Simulation summary

According to AM05, BAl₂N₂As (P3m1) has a hole mass (harmonic mean over directions) of 0.325 m_e. According to rVV10, C₈H₁₈N₂O₄ (C2/m) (at 2 GPa) (remark: doubtful) has a hole mass (harmonic mean over directions) of 4.117 m_e. At the mBJ level, CdBAsO5 (P3121) (remark: doubtful) shows a hole mass (harmonic mean over directions) of 1.706 m_e. According to MGGAC, Al₈P₇As (Fmm2) (on the lattice of Ga8P7As) has a hole mass (harmonic mean over directions) of 0.406 m_e. At the DFT-LDA level, Mg₂ZnSnO₄ (C2/m) (remark: doubtful: it relaxed to a cell whose proportions differ from the given one's by over 8%) shows a hole mass (harmonic mean over directions) of 1.375 m_e. According to mBJ, K₂YBiS₄ (P2/m) (remark: doubtful) has a hole mass (harmonic mean over directions) of 0.801 m_e. At the EV93 level, BaSrRhH5 (Imm2) (-1.2% uniaxial strain along [100]) (remark: doubtful) shows a hole mass (harmonic mean over directions) of 4.471 m_e. According to DFT-LDA, Kr (P63/mmc) (at 4 GPa) has a hole mass (harmonic mean over directions) of 1.047 m_e.